Calculated properties

Q: What does PET-OMat-S (machine-learned potential) give for the (001) surface of WGe2 (I4/mmm) (8.2 Å film)?
A: The surface energy is 1.32 J/m2.

Q: What does PBE+D3(BJ) give for a C-for-N substitution (C_N) in hexagonal AlBNP (P-6m2) (1/12 substitution)?
A: The lattice constant a is 3.173 Å, the lattice constant c is 6.453 Å, the mean distance from the doped site to its 3 nearest neighbours is 1.927 Å and the change in volume per atom is 0.073 %.

Q: What does DFT-PBEsol give for a neutral Se-site vacancy (V_Se) (next to 2 Bi and 4 Sb) in a sheet of BiSb3Se2Te4 (20-site supercell)?
A: The height between the outermost atoms is 6.998 Å, the mean outward shift of the defect site's first shell of neighbours is -0.131 Å and the largest shift of a host atom is 0.222 Å.

Q: What does DFT-PBEsol give for tetragonal magnesium iridium cobalt boride Mg2Ir5CoB2 (P4/mbm)?
A: The density is 14.41 g/cm³, the mean distance to the nearest neighbour is 2.279 Å, the lattice constant a is 9.340 Å, the lattice constant c is 2.880 Å and the mean distance from Co to its 8 nearest neighbours is 2.547 Å.

Task: estimate the DFT-r2SCAN result for the (11-20) surface of MgZn4Te5 (R3m) (8.7 Å film).
Answer: mean distance to the nearest neighbour 2.616 Å, distance between the film's outermost nuclei 7.364 Å and shortest distance between two atoms 2.583 Å

Task: estimate the DFT-r2SCAN result for Ga4Sc2AlInO12 (P1).
Answer: volume 11.4 Å³/atom

Q: What does DFT-PBE give for tetragonal hafnium tin sulfide HfSnS4 (I-4)?
A: The calculated widest gap near the Fermi level is 1.520 eV and the calculated gap between filled and empty levels is 1.520 eV.

Q: What does rev-vdW-DF2 give for a neutral Te-site vacancy (V_Te) (site 4 of 7) in trigonal GeBiSb3Te7 (P3m1) (pure-element reservoirs, 36-atom supercell) (remark: doubtful)?
A: The formation energy is 1.93 eV.

Q: What does DFT-PBEsol give for rhombohedral Re36SeN11 (R32)?
A: The lattice constant a is 9.780 Å and the lattice constant c is 21.47 Å.

Q: What does WC give for ZrSn3C4 (P-43m)?
A: The electron effective mass is 0.40 m_e.

Task: estimate the DFT-PBEsol result for monoclinic Ge5SSe2Te2 (Cm).
Answer: shortest distance between two atoms 2.532 Å

Q: What does DFT-PBEsol give for Cu substituting for Au in purple plague (AuAl2) (Fm-3m) (1 in 16) (remark: doubtful)?
A: The density of states within about 0.4 eV of the Fermi level is 0.334 states/eV per atom.